Simulation summary

- Mg2SnO3 in P2/m: rSCAN median photon energy hν for optical transitions 2.566 eV
- Sr$_{4}$Hf$_{4}$O$_{11}$ in #38: r2SCAN median photon energy hν for optical transitions 7.551 eV
- In1 O8 P2 Ta1 in C2/m: PBEsol median photon energy hν for optical transitions 6.701 eV
- zinc-blende ZnO, applied [110]–[001] shear of +1.12%: HSE06+BSE median photon energy hν for optical transitions 7.827 eV
- AgGaSeSO$_{8}$ in #8: PBEsol median photon energy hν for optical transitions 9.071 eV
- RuO$_{4}$ in #15, +0.75% strain applied along the [100] axis: rev-vdW-DF2 median photon energy hν for optical transitions 4.316 eV, ΔE vs. the undeformed cell -0.037 meV atom⁻¹, applied uniaxial stress (σ > 0 for tension) 0.160 GPa
- Li3TaO4 in I-43m: PBEsol median photon energy hν for optical transitions 8.796 eV
- Mg2AsN3 in Cmc21: PBEsol median photon energy hν for optical transitions 7.495 eV, harmonic mean of the directional hole effective masses 1.284 m₀
- CuSiPS in #160, keeping the CuSiAsS lattice: PBEsol median photon energy hν for optical transitions 3.822 eV
- MgZn$_{5}$S$_{4}$Te$_{2}$ in #146: PBEsol median photon energy hν for optical transitions 5.337 eV
- ordered AlP$_{0.4}$As$_{0.6}$ in #119, under an applied pressure of 2 GPa: mBJ median photon energy hν for optical transitions 5.284 eV
- SrTa$_{2}$O$_{6}$ in #123: r2SCAN median photon energy hν for optical transitions 7.194 eV